First-principles data

formula & space group & system & theory & remark & substitution energy [eV] \\
\hline
edgarite (FeNb₃S₆) & - & In-on-Fe substitution (InFe), 1/4 substitution & r2SCAN & doubtful: the run may have ended in a false, metastable or unconverged electronic or spin state & -0.20 \\
AsYZr & P4/nmm, no. 129 & Bi-on-As substitution (BiAs), 1/8 substitution & r2SCAN+rVV10 & - & 1.55 \\
rutile O₂V & - & Ge-on-O substitution (Ge_O), 1/16 substitution & LDA & doubtful: it includes the strain energy of another functional's geometry & 5.81 \\
In6PAsSb4 & P1 & Te substituting for Sb (site 3 of 4), 1 in 8 & HSE06 & doubtful: it includes the strain energy of another functional's geometry & 0.15 \\
CeFe₂P₂ & I4/mmm, no. 139 & Li-on-Ce substitution (LiCe), 1/5 substitution & PBEsol & - & 2.05 \\
Cl₆InNa₃ & R3, no. 146 & Mg-on-Na substitution (MgNa) (site 3 of 3), 1/9 substitution & N12 & doubtful: it includes the strain energy of another functional's geometry & 0.74 \\
Bi₃In₃Se₈ & R3̄m, no. 166 & Si-on-Bi substitution (SiBi), 1/6 substitution & PBEsol & - & 0.65 \\
Al₈Cu₄Zr & C2/m, no. 12 & Zn-on-Al substitution (ZnAl) (12-fold site), 1/16 substitution & r2SCAN & - & -0.21 \\
C₄NbTa₂V & R3̄m, no. 166 & W-on-Nb substitution (W_Nb), 1/4 substitution & HSE06 & - & 1.78 \\
2H-AgAlO₂ & - & Au-on-Al substitution (AuAl), 1/8 substitution & HSE06 & - & 10.97 \\
Si₂Ti & P3₂12, no. 153 & Sn-on-Si substitution (SnSi), 1/18 substitution & r2SCAN & - & 1.30 \\
NbS & P3m1 & Cr substituting for Nb, 1 in 18 & PET-OMat-S (machine-learned potential) & - & 1.02 \\